Simulation summary

At the PBEsol + defect scattering theory level, a missing aluminum atom complexed with an interstitial nitrogen atom (v_Al–N_i) in Al3Pd2 in P-3m1 (vacancy on the 2d Al site, in a hole beside the vacant site) (remark: not checked against measurements; another form may be the real one; only metastable, as the same atoms are lower as a pair; another form has nearly the same energy) shows a direction-averaged residual resistivity per atomic percent in the dilute limit of 34.9 μΩ cm per at.%.

At the r2SCAN ΔSCF on r2SCAN+rVV10 geometries level, an O atom (bonded to O, and to 2 Hf of the surface) of intact adsorbed O3 on clean (001) face of HfO2 in the monoclinic phase (θ = 0.95 nm⁻²) (remark: its lab check passed, but had no case like this; the surface is metastable, as it has a lower form; at best metastable, as a reacted form is lower; a bond of the surface opens) shows an O 1s XPS shift due to initial-state effects, measured from the substrate's own peak of 1.48 eV.

At the r2SCAN-D4/SMD//B3LYP-D4 with no outer waters and a literature proton hydration energy level, the reaction [Pb(CH2N5)(H2O)4]⁺(aq) ⇌ [Pb(CH2N5)(OH)(H2O)3](aq) + H⁺(aq) (ligand, in any protonation state: 5-aminotetrazolate) (remark: the same calculation in ωB97M-V/SMD missed its lab check; the method's mean absolute error on like measurements is 4.0 log units) shows an ionisation constant pKa at 25 °C of 8.8.

According to PBEsol on r2SCAN geometries, vacancy-mediated iridium diffusion in ZrC in Fm-3m (substitutional on the Zr site, paired with a Zr vacancy, chemical potentials limited by the elemental phases or spontaneous vacancy formation, competing compounds neglected) (remark: the same calculation in r2SCAN missed its lab check; a lower path may be missing; diffusion in real samples may be far faster) has a Q with thermal equilibrium vacancies (Zr-rich limit) of 10.49 eV and a Q with thermal equilibrium vacancies (C-rich limit) of 9.53 eV.

At the transition-state theory with Eckart tunneling on PBE0-D3(BJ)//ωB97X-D3(BJ) level, the gas-phase protolysis WOCl4 + PH3 → WO(PH2)Cl3 + HCl (remark: the same calculation in ωB97M-V missed its lab check on rates) shows a common logarithm of the high-pressure limiting rate coefficient in cm³ molecule⁻¹ s⁻¹ at 100 °C of -21.5, a common logarithm of the high-pressure limiting rate coefficient in cm³ molecule⁻¹ s⁻¹ at 200 °C of -19.8, a common logarithm of the high-pressure limiting rate coefficient in cm³ molecule⁻¹ s⁻¹ at 300 °C of -18.6 and a common logarithm of the high-pressure limiting rate coefficient in cm³ molecule⁻¹ s⁻¹ at 400 °C of -17.8.

At the r2SCAN + Landauer transport level, the Mg-doped Σ3 (112)[1-10] symmetric tilt grain boundary of fcc Rh (on Rh sites, solute coverage 2.83 atoms/nm²) (remark: this method missed its lab check on pure metals' clean boundaries; may not be converged) shows an excess specific resistance relative to the clean boundary of 0.11 fΩ m², a specific resistance of 0.478 fΩ m², a mean probability of electron backscattering at the interface of 52.5 % and a G/A (Landauer) of 1.099 ×10¹⁵ S/m².

At the r2SCAN+rVV10//rev-vdW-DF2 level, hydrogen adatom on PF3-precovered ruthenium (0001) (2.9 × 10¹⁴ PF3 per cm²) (supercell area of 1.02 nm²) (remark: the same calculation in rev-vdW-DF2 missed its lab check on clean surfaces) shows a formation energy E_f with respect to gaseous H2 of -0.67 eV and an adsorption energy difference from the bare surface (positive if weaker) of 0.06 eV.

According to a mean-field microkinetic model on optB88-vdW//rev-vdW-DF2 (worse than guessing on published processes), thermal atomic layer deposition of iridium from Ir(cod)Cp and H2O2 on the Ir(111) surface (doses: 10 Pa for 2 s then 100 Pa for 10 s, with 5 s purges, cod: 1,5-cyclooctadiene) (remark: this model missed its lab check; the model has no sink for the precursor's carbon, so any that stays limits growth; etching, with solid C favoured; that may be false, as this functional puts deposition too far uphill; the outcome rests on a by-product's vapour pressure, which is very unsure; the cycles swing, perhaps falsely, and their mean is taken; etching may be this functional's error) has a net GPC (Ir, 400 °C) of -2.0 atoms/nm².